DFT results

scalar-relativistic LDA predicts that an isolated Br⁰–I⁰ atom pair (zero of energy at infinitely separated atoms, lowest electronic state obtained) (remark: not checked against measurements) has an interatomic potential at 0.3 Å of 10835.7 eV, an interatomic potential at 0.35 Å of 7390.6 eV, an interatomic potential at 0.4 Å of 5142.1 eV, an interatomic potential at 0.45 Å of 3631.9 eV, an interatomic potential at 0.5 Å of 2653.6 eV and an interatomic potential at 0.6 Å of 1525.1 eV.

scalar-relativistic Hartree-Fock gives an isolated Ca⁰–Br⁰ atom pair (zero of energy at infinitely separated atoms, lowest electronic state obtained) (remark: not checked against measurements) an interatomic potential at 1.2 Å of 63.12 eV, an interatomic potential at 1.3 Å of 44.42 eV, an interatomic potential at 1.4 Å of 31.62 eV, an interatomic potential at 1.5 Å of 22.10 eV, an interatomic potential at 1.6 Å of 14.89 eV and an interatomic potential at 1.8 Å of 5.547 eV.

scalar-relativistic CCSD(T) predicts that an isolated Al⁰–Re⁰ atom pair (zero of energy at infinitely separated atoms, lowest electronic state obtained) (remark: not checked against measurements; lacks spin-orbit coupling, which matters here) has an interatomic potential at 0.9 Å of 182.2 eV, an interatomic potential at 1 Å of 115.8 eV, an interatomic potential at 1.1 Å of 74.53 eV, an interatomic potential at 1.2 Å of 48.61 eV, an interatomic potential at 1.3 Å of 32.09 eV and an interatomic potential at 1.4 Å of 21.08 eV.

scalar-relativistic MP2 gives an isolated Ni⁰–Xe⁰ atom pair (zero of energy at infinitely separated atoms, lowest electronic state obtained) (remark: not checked against measurements; far from CCSD(T), as second order isn't enough) an interatomic potential at 1.5 Å of 13.64 eV, an interatomic potential at 1.6 Å of 7.529 eV, an interatomic potential at 1.8 Å of 1.084 eV and an interatomic potential at 2 Å of -1.261 eV.

scalar-relativistic PBE0 predicts that an isolated Al⁰–Sc⁰ atom pair (zero of energy at infinitely separated atoms, lowest electronic state obtained) (remark: not checked against measurements) has an interatomic potential at 0.15 Å of 9675.7 eV, an interatomic potential at 0.2 Å of 5544.5 eV, an interatomic potential at 0.25 Å of 3489.4 eV, an interatomic potential at 0.3 Å of 2378.9 eV, an interatomic potential at 0.35 Å of 1696.2 eV and an interatomic potential at 0.4 Å of 1193.8 eV.

scalar-relativistic r2SCAN predicts that an isolated Rh⁰–I⁰ atom pair (zero of energy at infinitely separated atoms, lowest electronic state obtained) (remark: not checked against measurements) has an interatomic potential at 0.8 Å of 660.3 eV, an interatomic potential at 0.9 Å of 416.4 eV, an interatomic potential at 1 Å of 268.5 eV, an interatomic potential at 1.1 Å of 173.0 eV, an interatomic potential at 1.2 Å of 111.0 eV and an interatomic potential at 1.3 Å of 71.19 eV.

scalar-relativistic LDA predicts that an isolated Ne⁰–Cl⁰ atom pair (zero of energy at infinitely separated atoms, lowest electronic state obtained) (remark: not checked against measurements) has an interatomic potential at 2.6 Å of -0.054 eV and an interatomic potential at 2.8 Å of -0.053 eV.

scalar-relativistic r2SCAN gives an isolated Ba⁰–Au⁰ atom pair (zero of energy at infinitely separated atoms, lowest electronic state obtained) (remark: not checked against measurements) an interatomic potential at 1.5 Å of 37.45 eV, an interatomic potential at 1.6 Å of 23.79 eV, an interatomic potential at 1.8 Å of 8.828 eV, an interatomic potential at 2 Å of 2.070 eV, an interatomic potential at 2.2 Å of -1.074 eV and an interatomic potential at 2.4 Å of -2.521 eV.

scalar-relativistic PBE0 predicts that an isolated Ge⁰–Re⁰ atom pair (zero of energy at infinitely separated atoms, lowest electronic state obtained) (remark: not checked against measurements) has an interatomic potential at 0.8 Å of 475.3 eV and an interatomic potential at 0.9 Å of 288.8 eV.

scalar-relativistic PBE0 predicts that an isolated pair of neutral Mo and Ru atoms (lowest electronic state found, relative to the separate atoms) (remark: not checked against measurements) has an interatomic potential at 0.3 Å of 10909.3 eV, an interatomic potential at 0.35 Å of 7462.3 eV, an interatomic potential at 0.4 Å of 5233.2 eV, an interatomic potential at 0.45 Å of 3676.3 eV, an interatomic potential at 0.5 Å of 2665.3 eV and an interatomic potential at 0.6 Å of 1511.1 eV.

scalar-relativistic ωB97M-V gives an isolated Ir⁰–Tl⁰ atom pair (zero of energy at infinitely separated atoms, lowest electronic state obtained) (remark: not checked against measurements; lacks spin-orbit coupling, which matters here) an interatomic potential at 2 Å of 2.221 eV, an interatomic potential at 2.2 Å of -0.747 eV and an interatomic potential at 2.4 Å of -1.929 eV.

scalar-relativistic MP2 gives an isolated N⁰–As⁰ atom pair (zero of energy at infinitely separated atoms, lowest electronic state obtained) (remark: not checked against measurements) an interatomic potential at 0.125 Å of 10920.9 eV, an interatomic potential at 0.15 Å of 7858.7 eV, an interatomic potential at 0.2 Å of 4478.0 eV, an interatomic potential at 0.25 Å of 2833.4 eV, an interatomic potential at 0.3 Å of 1931.5 eV and an interatomic potential at 0.35 Å of 1325.8 eV.

scalar-relativistic CCSD(T) predicts that an isolated Ru⁰–Cd⁰ atom pair (zero of energy at infinitely separated atoms, lowest electronic state obtained) (remark: not checked against measurements) has an interatomic potential at 1.5 Å of 27.73 eV, an interatomic potential at 1.6 Å of 18.53 eV, an interatomic potential at 1.8 Å of 7.626 eV, an interatomic potential at 2 Å of 2.782 eV, an interatomic potential at 2.2 Å of 0.813 eV and an interatomic potential at 2.4 Å of -0.097 eV.

scalar-relativistic CCSD(T) predicts that an isolated Hf⁰–Pt⁰ atom pair (zero of energy at infinitely separated atoms, lowest electronic state obtained) (remark: not checked against measurements; lacks spin-orbit coupling, which matters here) has an interatomic potential at 1.8 Å of -0.645 eV and an interatomic potential at 2 Å of -4.620 eV.

scalar-relativistic r2SCAN gives an isolated Zr⁰–Sb⁰ atom pair (zero of energy at infinitely separated atoms, lowest electronic state obtained) (remark: not checked against measurements; r2SCAN's free Zr atom has a configuration that isn't the lowest in CCSD(T)) an interatomic potential at 1.8 Å of 8.908 eV, an interatomic potential at 2 Å of 2.180 eV, an interatomic potential at 2.2 Å of -1.126 eV and an interatomic potential at 2.4 Å of -2.304 eV.

scalar-relativistic Hartree-Fock predicts that an isolated Sr⁰–Zr⁰ atom pair (zero of energy at infinitely separated atoms, lowest electronic state obtained) (remark: not checked against measurements) has an interatomic potential at 0.7 Å of 761.2 eV, an interatomic potential at 0.8 Å of 485.2 eV, an interatomic potential at 0.9 Å of 318.0 eV, an interatomic potential at 1 Å of 211.8 eV, an interatomic potential at 1.1 Å of 143.2 eV and an interatomic potential at 1.2 Å of 96.71 eV.

scalar-relativistic CCSD(T) predicts that an isolated pair of neutral O and Ni atoms (lowest electronic state found, relative to the separate atoms) (remark: not checked against measurements) has an interatomic potential at 0.4 Å of 882.8 eV, an interatomic potential at 0.45 Å of 609.7 eV, an interatomic potential at 0.5 Å of 427.0 eV, an interatomic potential at 0.6 Å of 220.8 eV, an interatomic potential at 0.7 Å of 122.0 eV and an interatomic potential at 0.8 Å of 70.17 eV.

scalar-relativistic PBE0 predicts that an isolated In⁰–Sb⁰ atom pair (zero of energy at infinitely separated atoms, lowest electronic state obtained) (remark: not checked against measurements) has an interatomic potential at 1.4 Å of 48.73 eV, an interatomic potential at 1.5 Å of 31.80 eV, an interatomic potential at 1.6 Å of 20.69 eV, an interatomic potential at 1.8 Å of 8.341 eV, an interatomic potential at 2 Å of 2.785 eV and an interatomic potential at 2.2 Å of 0.281 eV.

scalar-relativistic CCSD(T) gives an isolated Ne⁰–Ba⁰ atom pair (zero of energy at infinitely separated atoms, lowest electronic state obtained) (remark: not checked against measurements) an interatomic potential at 0.2 Å of 9824.7 eV, an interatomic potential at 0.25 Å of 6052.0 eV, an interatomic potential at 0.3 Å of 4020.7 eV, an interatomic potential at 0.4 Å of 1986.0 eV, an interatomic potential at 0.45 Å of 1435.1 eV and an interatomic potential at 0.5 Å of 1062.8 eV.

scalar-relativistic LDA gives an isolated Ca⁰–Te⁰ atom pair (zero of energy at infinitely separated atoms, lowest electronic state obtained) (remark: not checked against measurements) an interatomic potential at 1.2 Å of 81.07 eV, an interatomic potential at 1.3 Å of 54.79 eV, an interatomic potential at 1.4 Å of 36.81 eV, an interatomic potential at 1.5 Å of 24.83 eV, an interatomic potential at 1.6 Å of 16.63 eV and an interatomic potential at 1.8 Å of 6.221 eV.

scalar-relativistic Hartree-Fock gives an isolated Zn⁰–Y⁰ atom pair (zero of energy at infinitely separated atoms, lowest electronic state obtained) (remark: not checked against measurements) an interatomic potential at 2 Å of 4.171 eV, an interatomic potential at 2.2 Å of 2.268 eV, an interatomic potential at 2.4 Å of 1.275 eV, an interatomic potential at 2.6 Å of 0.816 eV and an interatomic potential at 2.8 Å of 0.566 eV.

scalar-relativistic r2SCAN gives an isolated C⁰–Ne⁰ atom pair (zero of energy at infinitely separated atoms, lowest electronic state obtained) (remark: not checked against measurements) an interatomic potential at 1.3 Å of 3.260 eV, an interatomic potential at 1.4 Å of 2.236 eV, an interatomic potential at 1.5 Å of 1.529 eV, an interatomic potential at 1.6 Å of 1.034 eV, an interatomic potential at 1.8 Å of 0.445 eV and an interatomic potential at 2 Å of 0.169 eV.

scalar-relativistic CCSD(T) predicts that an isolated pair of neutral Cl and W atoms (lowest electronic state found, relative to the separate atoms) (remark: not checked against measurements) has an interatomic potential at 0.4 Å of 3395.6 eV, an interatomic potential at 0.45 Å of 2389.5 eV, an interatomic potential at 0.5 Å of 1711.3 eV, an interatomic potential at 0.6 Å of 938.9 eV, an interatomic potential at 0.7 Å of 555.0 eV and an interatomic potential at 0.8 Å of 339.4 eV.

scalar-relativistic MP2 predicts that an isolated Cr⁰–Rb⁰ atom pair (zero of energy at infinitely separated atoms, lowest electronic state obtained) (remark: not checked against measurements; less sure, as one determinant describes the pair poorly) has an interatomic potential at 1 Å of 122.3 eV, an interatomic potential at 2.2 Å of 1.522 eV, an interatomic potential at 2.4 Å of 0.730 eV, an interatomic potential at 2.6 Å of 0.239 eV and an interatomic potential at 2.8 Å of -0.071 eV.

scalar-relativistic MP2 gives an isolated pair of neutral Al and Ni atoms (lowest electronic state found, relative to the separate atoms) (remark: not checked against measurements; far from CCSD(T), as second order isn't enough) an interatomic potential at 1.3 Å of 9.368 eV, an interatomic potential at 1.4 Å of 4.692 eV, an interatomic potential at 1.5 Å of 0.848 eV, an interatomic potential at 1.6 Å of -1.525 eV, an interatomic potential at 1.8 Å of -4.058 eV and an interatomic potential at 2 Å of -4.859 eV.

scalar-relativistic r2SCAN gives an isolated Cr⁰–Bi⁰ atom pair (zero of energy at infinitely separated atoms, lowest electronic state obtained) (remark: not checked against measurements) an interatomic potential at 0.7 Å of 800.8 eV, an interatomic potential at 0.8 Å of 481.6 eV, an interatomic potential at 0.9 Å of 305.0 eV and an interatomic potential at 1 Å of 200.3 eV.

scalar-relativistic LDA gives an isolated O⁰–V⁰ atom pair (zero of energy at infinitely separated atoms, lowest electronic state obtained) (remark: not checked against measurements) an interatomic potential at 0.9 Å of 30.88 eV, an interatomic potential at 1 Å of 14.35 eV, an interatomic potential at 1.1 Å of 4.262 eV, an interatomic potential at 1.2 Å of -2.002 eV, an interatomic potential at 1.3 Å of -5.712 eV and an interatomic potential at 1.4 Å of -7.677 eV.

scalar-relativistic CCSD(T) gives an isolated Li⁰–V⁰ atom pair (zero of energy at infinitely separated atoms, lowest electronic state obtained) (remark: not checked against measurements) an interatomic potential at 0.07 Å of 8782.5 eV, an interatomic potential at 0.1 Å of 5199.1 eV, an interatomic potential at 0.125 Å of 3667.2 eV, an interatomic potential at 0.15 Å of 2722.6 eV, an interatomic potential at 0.2 Å of 1639.6 eV and an interatomic potential at 0.25 Å of 1048.0 eV.

scalar-relativistic LDA gives an isolated pair of neutral Br and Sb atoms (lowest electronic state found, relative to the separate atoms) (remark: not checked against measurements) an interatomic potential at 1.3 Å of 59.64 eV, an interatomic potential at 1.4 Å of 39.21 eV, an interatomic potential at 1.5 Å of 25.12 eV, an interatomic potential at 1.6 Å of 15.38 eV, an interatomic potential at 1.8 Å of 4.135 eV and an interatomic potential at 2 Å of -0.930 eV.

scalar-relativistic LDA gives an isolated Cl⁰–K⁰ atom pair (zero of energy at infinitely separated atoms, lowest electronic state obtained) (remark: not checked against measurements) an interatomic potential at 0.15 Å of 11243.7 eV, an interatomic potential at 0.2 Å of 6452.0 eV, an interatomic potential at 0.25 Å of 4110.1 eV, an interatomic potential at 0.3 Å of 2828.4 eV, an interatomic potential at 0.35 Å of 1949.7 eV and an interatomic potential at 0.4 Å of 1381.5 eV.

scalar-relativistic LDA predicts that an isolated Al⁰–Ar⁰ atom pair (zero of energy at infinitely separated atoms, lowest electronic state obtained) (remark: not checked against measurements) has an interatomic potential at 0.4 Å of 1125.3 eV, an interatomic potential at 0.45 Å of 820.2 eV, an interatomic potential at 0.5 Å of 606.0 eV, an interatomic potential at 0.6 Å of 352.3 eV, an interatomic potential at 0.7 Å of 221.6 eV and an interatomic potential at 0.8 Å of 148.8 eV.

scalar-relativistic ωB97M-V predicts that an isolated Al⁰–P⁰ atom pair (zero of energy at infinitely separated atoms, lowest electronic state obtained) (remark: not checked against measurements) has an interatomic potential at 0.125 Å of 9980.7 eV, an interatomic potential at 0.15 Å of 7343.1 eV, an interatomic potential at 0.2 Å of 4300.9 eV, an interatomic potential at 0.25 Å of 2702.9 eV, an interatomic potential at 0.3 Å of 1806.4 eV and an interatomic potential at 0.35 Å of 1277.7 eV.